Simulation summary

| Compound | Space group | System | Method | Remark | Result |
|---|---|---|---|---|---|
| clean AlSb(110) surface | - | reaction Ga(C2H5)3(g) → Ga(C2H5)2* + C2H5* (dissociative adsorption; Ga(C2H5)2 goes to the Sb atom and C2H5 to the Al atom) at two bonded surface atoms (bare Al and bare Sb), 1.61 nm² cell | r²SCAN+rVV10 | this method missed its lab check on barriers | activation energy with respect to the adsorbed reactant 0.02 eV; apparent activation energy (TS relative to the separated reactants) -1.24 eV; reverse barrier height Eb,rev 0.44 eV; Ea,overall (largest energy increase from any state to a later one) 0.02 eV |
| reaction cyclo[C(CHC)CCCHCH]* → cyclo[CCCCHCH]* + CHC* on Ru(10-15) precovered with 8.9 O per nm² | - | 1.35 nm² cell | harmonic transition-state theory on RPBE//rev-vdW-DF2 | the layer rearranges into a higher form than its reference, and a lower one may exist; the search may have missed a lower arrangement of the layer | log10 kf(200 °C) in s⁻¹ -1.7; log10 kf(300 °C) in s⁻¹ 0.9; log10 kf(400 °C) in s⁻¹ 2.8; base-10 logarithm of the per-site reverse rate constant in s⁻¹ at 300 °C and unit coverages 4.6 |
| oxygen vacancy near the a-La₂O₃/a-SiO₂ interface | - | 1.2 Å into the amorphous SiO2 from interface 1, total charge 0, reaction: Si-Si + H2O → Si-OH + H-Si | DFT-HSE06 | one path at one site in one model; not checked against measurements | ΔEFS vs. neutral site + H₂O(g) -1.48 eV |
| Hf-doped Zn₂SnO₄ (P₄₁₂₂), 6.25% Hf_Zn, 1.5×10²¹ cm⁻³ | - | periodic array of neutral dopants, site beside 6 O, at the undoped r2SCAN lattice, site symmetry 2, no spin-orbit coupling | DFT-r2SCAN | not checked against measurements; another form is close in energy, and other methods may prefer it | Fermi energy measured from the bottom of the conduction band for rigid filling of the undoped host bands with as many electrons 1.912 eV; density of states at EF with the host bands unperturbed and EF shifted to give the same electron concentration 3.6e+21 per eV per cm³ |
| glassy Hf₂Si₂O₅N₂ | - | reaction Hf-O + HCl → Hf-Cl + H-O of one molecule with one Hf-O bond, at one 2.33 Å bond picked as typical, with the attacked Hf bonded to 5 O and 3 N, and the leaving O to 1 Si and 2 Hf at angles of 92° and 100° to the bond | PBE0-D3(BJ) on r²SCAN+rVV10 geometries | the same calculation in r2SCAN+rVV10 missed its lab check on reaction energies; a learned potential made the glass; other bonds change too; the search is unsure in glasses with a metal; the molecule falls apart with no barrier; includes a lasting rearrangement of the glass | ΔE_rxn (vs. free molecule + empty glass, negative = favourable) 0.11 eV |
| amorphous Ga-Zn oxide (Ga:Zn = 1:2) | - | O atom (bonded to 1 Ga and 3 Zn; 3.74 Å from the defect) at interstitial H (charge -1; as H on metal; nearest metals Zn at 1.6 Å, Zn at 1.8 Å, Ga at 3.2 Å, Ga at 3.4 Å and Zn at 3.5 Å) | DFT-r2SCAN | such values missed their lab check; a learned potential made the glass; usually not the lowest form at this charge; includes a lasting rearrangement of the glass | nuclear quadrupole coupling constant C_Q of ¹⁷O -1.91 MHz; quadrupole asymmetry parameter η 0.25 |
| the gas-phase ligand exchange SiH2F2 + AlH3 → SiH3F + AlH2F | - | - | PBE0-D3(BJ)//ωB97X-D3(BJ) | not checked against measurements | ΔH‡ (298 K, singlet path, vs. separated reactants) -18.2 kJ/mol |
| CoSi₂(111) (bare, Si-Co-Si termination) | - | I atom (bonded to Co and Si of the surface) of reacted HfI4 (split into HfI3 (on Co and Si) and I (on Co and Si)), coverage 0.91 per nm² | r²SCAN on r²SCAN+rVV10 geometries | other products may be lower | initial-state Bader charge of I (no core hole) -0.30 e; Bader charge of I with the core hole (hole charge included) 0.06 e; ΔN_Bader of the adsorbate (core-hole state minus ground state, overestimates charge transfer) 0.71 |
| reaction in water of the H₂PO₄⁻ anion with the silicon nitride model compound Si(NH₂)₂(OH)-N(SiH₃)₂ to break the Si–N bond | - | 3 further explicit waters, etchant at 1 mol/L, associative path | ωB97M-V/SMD//B3LYP-D4 | this method missed its lab check; ωB97M-V's Si-N barriers are far below those from measured etch rates | gas-phase electronic contribution to the activation free energy at 25 °C 46.6 kJ/mol; implicit solvation term in ΔG‡ (25 °C) -82.6 kJ/mol; ΔZPVE term in ΔG‡ (25 °C) 14.9 kJ/mol; thermal enthalpy term ΔH‡_therm of the Gibbs energy of activation at 25 °C -1.8 kJ/mol; entropic component of the activation free energy (−TΔS, 25 °C) 57.4 kJ/mol |
| cubic Mo (molybdenum) | Im3̄m | cleavage fracture on a (100) plane decorated with Pb_Mo substitutional defects, 2.52 Pb per nm² or 1 per 4 primitive cells of the plane, neutral cell, cut between atomic planes 1.58 Å apart, with Pb on the relaxed surface after cleaving | DFT-r2SCAN | r2SCAN probably overstates the clean faces' magnetism | electron work function (of the face with Pb) 3.68 eV |
| cubic RhAl (rhodium aluminide) | Pm3̄m | solute Bi atoms, rich limits set by the pure elements or spontaneous vacancies, ignoring other compounds | DFT-r2SCAN | this method missed its lab check; may not be converged with the cell's size; this route is in doubt | Q (V_Rh mechanism, equilibrium, Rh-rich, from the most stable site) 8.33 eV; activation energy for Rh-vacancy-mediated diffusion at equilibrium under Al-rich conditions, referenced to the most stable site 3.01 eV |
| gas-phase silylation Rh(hfac)(CO)2 + SiHCl3 → Rh(SiCl3)(CO)2 + Hhfac | - | Hhfac: hexafluoroacetylacetone (enol), hfac: hexafluoroacetylacetonate | ωB97M-V//ωB97X-D3(BJ) | not checked against measurements; an atom bridges the metal and another atom in the product | ΔH of reaction at 298 K 91.4 kJ/mol; Gibbs free energy of reaction at 100 °C and 1 bar 79.0 kJ/mol; Gibbs free energy of reaction at 200 °C and 1 bar 75.9 kJ/mol; Gibbs free energy of reaction at 300 °C and 1 bar 72.9 kJ/mol; Gibbs free energy of reaction at 400 °C and 1 bar 69.9 kJ/mol |
| cubic ZrN (zirconium nitride) | Fm3̄m | in shear on (001) along [100], other stresses relaxed | DFT-r2SCAN | - | strain along the plane normal under 21% shear 1.7 %; strain along the plane normal under 24.5% shear 2.8 %; strain along the plane normal under 28% shear 4.4 %; strain along the plane normal under 30.4% shear 5.9 %; strain along the plane normal under 31.5% shear 6.8 %; strain along the plane normal under 33.2% shear 8.4 % |
| gaseous TeCl(OiPr) | - | name: chloro(isopropoxo)tellurium | G0W0@ωB97X-D3(BJ)//ωB97X-D3(BJ) | not checked against measurements | electron binding energy of occupied level 14, numbered downward from the highest with degenerate levels taken together 20.2 eV; electron binding energy of occupied level 15, numbered downward from the highest with degenerate levels taken together 22.7 eV; electron binding energy of occupied level 16, numbered downward from the highest with degenerate levels taken together 24.8 eV; electron binding energy of occupied level 17, numbered downward from the highest with degenerate levels taken together 25.1 eV; electron binding energy of occupied level 18, numbered downward from the highest with degenerate levels taken together 30.9 eV |
| α-cristobalite SiO2(101) with 2.4 OSiMe3 and 2.4 OH per nm² | - | one impact of a neutral 25 eV Ar atom, incident along the normal, on a line that passes 1.79 Å from H 0.4 Å above the top and 1.19 Å from H 0.1 Å below the top, slab at 0 K, depths below the host's highest atom, negative above it | r²SCAN molecular dynamics | one trajectory, not a mean | distance from the projectile to the nearest atom at 1.2 fs 3.00 Å; distance from the projectile to the nearest atom at 7.1 fs 2.64 Å; distance from the projectile to the nearest atom at 13 fs 2.23 Å; distance from the projectile to the nearest atom at 19 fs 1.87 Å; distance from the projectile to the nearest atom at 25.1 fs 1.86 Å; distance from the projectile to the nearest atom at 31.5 fs 2.11 Å |
| reaction Ni(Me-amd)2(g) + BH3(g) → Ni(s) + BH2N(C(CH3)(NCH3))(CH3)(g) + HMe-amd(g) | - | HMe-amd: N,N'-dimethylacetamidine, Me-amd: N,N'-dimethylacetamidinate | RPBE//rev-vdW-DF2 | this method missed its lab check, putting depositions too far uphill | ZPE-uncorrected reaction energy (electronic energies only) -2.72 eV; reaction free energy at 200 °C with each gas at 1 bar -2.57 eV; reaction free energy at 300 °C with each gas at 1 bar -2.57 eV; reaction free energy at 400 °C with each gas at 1 bar -2.56 eV |
| ZrF₄ in the amorphous phase | - | reaction Zr* + 4 F* + 3 Si(CH3)3(OCH3)(g) → Zr vacancy + ZrF(OCH3)3(g) + 3 SiF(CH3)3(g) at a top Zr atom (originally bonded to 6 F), 1.39 nm² cell | r²SCAN+rVV10 | this method missed its lab check on which materials etch; one site of one small amorphous model | energy change of the overall reaction per etched atom 2.69 eV |
| amorphous InGaZnO₄ surface carrying 6.9 × 10¹⁴ OH/cm² | - | band of the skeletal bend at N bonded to two C and Si (mixed with the torsion of CH3 bonded to C; skeletal bend at CH2 bonded to C and N; the lower in wavenumber of 2 such; one mode per cell) at the reacting site before the step O-H* + O-SiH2(NEt2)* → (O)2SiH2* + HNEt2 (earlier: SiH2(NEt2)2 binds at O-H and loses NEt2 as HNEt2), 1.2 nm² cell | rev-vdW-DF2 | not checked against measurements; one small patch, and a learned potential made the glass | per-cell infrared absorption intensity for light polarized normal to the surface 0.3 km/mol |
| monoclinic ZrO2 | P21/c | N on O's site next to Si on Zr's site, in its lowest form at each charge | DD-r²SCAN | not checked against measurements | P_min (q = -1, EF at VBM), lowest principal value of the elastic dipole tensor Pij (P > 0 for expansion) -3.8 eV; middle eigenvalue of the elastic dipole tensor, charge state -1, EF at the valence band maximum (positive for lattice expansion) 4.1 eV; elastic dipole tensor, max. principal value (q = -1, EF at VBM, > 0 for expansion) 10.7 eV |
| rutile SnO2 | P42/mnm | Au on Sn's site, in its lowest form at each charge | DD-r²SCAN | not checked against measurements | relaxation volume at charge +1, Fermi level at the top of the valence band -3.6 Å^3; Ω_rel for q = +1 with EF at the conduction-band minimum 5.0 Å^3; gradient of formation energy against tensile biaxial strain, (001) plane, charge +1, p-type limit (EF at VBM) 84 meV/%; formation energy change per unit tensile strain under [100] uniaxial stress, q = +1, EF at the valence band maximum 17 meV/% |
| cubic GaP (gallium phosphide) | F4̄3m | As_Ga at the Ga core of the Lomer edge dislocation, Burgers vector 1/2⟨110⟩, line along ⟨110⟩, glide plane (001), core structure: 5/7 ring, one defect per 15.4 Å of line | HSE06 on r²SCAN geometries | the same calculation in r2SCAN missed its lab check in Si; the crystal between the cell's cores is strongly sheared | segregation energy to the dislocation for charge state 0, sign chosen so that positive means attraction 1.76 eV |
| NbC | Fm-3m | La migration by the vacancy mechanism, on Nb's site, paired with a vacancy of Nb | DFT-r2SCAN | not checked against measurements; an upper bound; activation energies built on it missed their lab check | migration energy for three-dimensional diffusion 4.17 eV; highest saddle-point energy for solute jumps, relative to the most stable solute–vacancy pair 3.10 eV |
| nitrogen vacancy near the SiO₂/GaN(11̄00) interface | - | 4.4 Å into the GaN from interface 1, at a site bonded to 4 Ga | DFT-HSE06 | one site in one model | total spin magnetisation in charge state 0 1 Bohr magnetons; shortest Ga–Ga internuclear distance across the vacancy with defect charge q = 0 2.91 Å; largest Hirshfeld-projected spin on any one atom, an Ga atom, charge state 0 0.14 Bohr magnetons |
| Ge | Fd-3m | Ni on Ge's site at the 90° Shockley partial, Burgers vector 1/6⟨112⟩, line along ⟨110⟩, glide plane (111), core structure: glide set, with the single-period reconstruction, one defect per 16.1 Å of line | DFT-r2SCAN | not checked against measurements | core-site defect level (0/-1) above bulk Ev 0.13 eV; charge transition level ε(0/-1) in the bulk, relative to the VBM 0.09 eV |